First-principles data

V_O with added S near the a-Al2O3/a-InGaZnO4 interface, in the amorphous Al2O3, 1.2 Å away from interface 1; r²SCAN (remark: one site in one model; includes a wider rearrangement of the stack; a lower structure may be missing; not checked against measurements); passivation reaction energy (negative if exothermic) exchanging atoms with orthorhombic S8 (Fermi level at mid-gap of amorphous InGaZnO4) 1.99 eV; ΔE_rxn for passivation from H2S releasing H2 (exothermic negative), at mid-gap E_F of amorphous InGaZnO4 2.27 eV